Computed values

At the r2SCAN level, MgHf2O5 in Cmcm shows a hole mass (along c) of 0.49 m_e, a hole mass (along b) of 5.0 m_e and a hole mass (along a) of 13 m_e. At the r2SCAN+rVV10 level, PbAuF5 in C2/c shows a hole mass (at 4° from the normal to the ab plane) of 1.1 m_e, a hole mass (along b) of 2.9 m_e and a hole mass (at 4° from a) of 15 m_e. At the r2SCAN+rVV10 level, Rb2CrTiS4 in Fddd shows a hole mass (along a) of 2.7 m_e, a hole mass (along b) of 21 m_e and a hole mass (along c) of 24 m_e. At the r2SCAN+U level, Li3MnF5 in P-1 shows a hole mass (at 2° from a) of 37 m_e and a hole mass (at 15° from the normal to the ac plane) of 49 m_e.